Calculated properties

1. Mo(N(CH3)2)4 adsorbed on Si-terminated tetragonal MoSi2(112) precovered with 3.6 N(CH3)2 per nm², 1.65 nm² of surface per periodic cell: rev-vdW-DF2 (remark: this method missed its lab check on clean surfaces; an adsorbed state may be short-lived; it binds differently on the clean surface) change in adsorption energy from the clean surface (positive if weaker) 0.97 eV
2. H-precovered Ru(0001) (7.9 H per nm²) with adsorbed H2, 1.02 nm² of surface per periodic cell: r2SCAN+rVV10//rev-vdW-DF2 (remark: the same calculation in rev-vdW-DF2 missed its lab check on clean surfaces; it may split as it lands) change in adsorption energy from the clean surface (positive if weaker) 0.01 eV
3. OH coadsorbed with acac on Rh(111) (acac preadsorbed at 1.9 nm⁻²), 1.57 nm² cell, acac: acetylacetonate: rev-vdW-DF2 (remark: this method missed its lab check on clean surfaces; the clean surface's cell may differ in width) change in adsorption energy from the clean surface (positive if weaker) -0.15 eV
4. Mo((CH3)3CN)2(N(CH3)2)2 adsorbed on Mo(110) precovered with 14.3 Zn per nm², 1.75 nm² of surface per periodic cell: r2SCAN+rVV10//rev-vdW-DF2 (remark: the same calculation in rev-vdW-DF2 missed its lab check on clean surfaces; it binds differently on the clean surface) change in adsorption energy from the clean surface (positive if weaker) 3.54 eV
5. SiHCl2 adsorbed on Ni/Si-terminated NiSi(111) precovered with 1.9 acac per nm², 1.54 nm² cell, acac: acetylacetonate: r2SCAN+rVV10//rev-vdW-DF2 (remark: the same calculation in rev-vdW-DF2 missed its lab check on clean surfaces; the clean surface's cell may differ in width) change in adsorption energy from the clean surface (positive if weaker) 0.14 eV
6. Co(cyclo[CCHCHCHCH])(CO)2 adsorbed on Si-terminated CoSi2(111) precovered with 1.3 Co(Cp) per nm², 1.49 nm² of surface per periodic cell: RPBE//rev-vdW-DF2 (remark: the same calculation in rev-vdW-DF2 missed its lab check on clean surfaces; an adsorbed state may be short-lived) change in adsorption energy from the clean surface (positive if weaker) 0.33 eV
7. Ni(iPr-amd)2 adsorbed on Al/Ni-terminated NiAl(110) precovered with 12.2 Al per nm², 1.64 nm² cell, iPr-amd: N,N'-diisopropylacetamidinate: rev-vdW-DF2 (remark: this method missed its lab check on clean surfaces; it binds differently on the clean surface) change in adsorption energy from the clean surface (positive if weaker) 0.21 eV
8. atomic Cl coadsorbed with a pre-existing C6H6 adlayer (3.0 nm⁻²) on Si-terminated Mo3Si(110), 2.03 nm² of surface per periodic cell: RPBE//rev-vdW-DF2 (remark: the same calculation in rev-vdW-DF2 missed its lab check on clean surfaces; the clean surface's cell may differ in width) change in adsorption energy from the clean surface (positive if weaker) 0.17 eV